{"compound": "Sr4Ni8GaSiGe2", "space_group": "Pm", "method": "DFT (r2SCAN)", "mean separation ⟨d⟩ between gallium and its 6 closest neighbors [Å]": 2.402, "mean separation ⟨d⟩ between silicon and its 6 closest neighbors [Å]": 2.328}
{"compound": "ordered CuAl0.5Ga0.5O2", "space_group": "Imm2", "method": "DFT (r2SCAN)", "mean separation ⟨d⟩ between gallium and its 6 closest neighbors [Å]": 1.980}